Simulation summary

Within PBEsol+D3(BJ), orthorhombic MgZn3Se3Te in Amm2, no. 38 (-1.5% (001) biaxial strain) is found to have a computed lowest direct band-gap energy E_dir of 1.054 eV.

Within HSE06, cubic BaSrCdMoO6 in F-43m, no. 216 (cell parameters taken from BaSrZnMoO6) is found to have a computed lowest direct band-gap energy E_dir of 3.822 eV.

Within HSE06, monoclinic InGa3P3Sb in Pm, no. 6 (shear strain of +6.75% between the [010] and [100] directions) is found to have a computed lowest direct band-gap energy E_dir of 0.436 eV, an energy relative to the unstrained structure of 14.56 meV per atom and a shear stress of 2.904 GPa.

trigonal SrSiSO6 in P312, no. 149 was studied in DSH, where its computed lowest direct band-gap energy E_dir equals 8.748 eV.

rhombohedral BaPbSSe in R3m, no. 160 was studied in LDA, where its computed lowest direct band-gap energy E_dir equals 1.489 eV.

Within vdW-DF-cx, InGaB4N6 in Cm is found to have a computed lowest direct band-gap energy E_dir of 0.617 eV.

Within HSE06, rhombohedral Ga3Al2P4As in R3m, no. 160 is found to have a computed lowest direct band-gap energy E_dir of 2.427 eV and an orientationally averaged effective hole mass (harmonic average) of 0.287 m₀.

Within HISS+SOC, rock-salt BaO in Fm-3m is found to have a computed lowest direct band-gap energy E_dir of 3.849 eV. As measured, it has a smallest direct gap of 3.98 eV (NaCl type, single crystal, 2 K, direct gap at X point).

Within PBEsol, cubic LiZrPdAl in F-43m, no. 216 is found to have a computed lowest direct band-gap energy E_dir of 1.043 eV.

rhombohedral KLaTl2I6 in R3, no. 146 was studied in revM06 (remark: doubtful: it relaxed to a cell whose proportions differ from the given one's by over 8%), where its computed lowest direct band-gap energy E_dir equals 5.604 eV.

tetragonal Be4CdTe5 in I-4m2, no. 119 (under uniaxial strain of +0.8% in the [001] direction) was studied in HISS, where its computed lowest direct band-gap energy E_dir equals 2.765 eV, its energy relative to the unstrained structure equals 0.360 meV per atom and its applied uniaxial stress (σ > 0 for tension) equals 0.596 GPa.

Within HSE06, tetragonal YIn4N5 in I-4m2, no. 119 is found to have a computed lowest direct band-gap energy E_dir of 1.141 eV.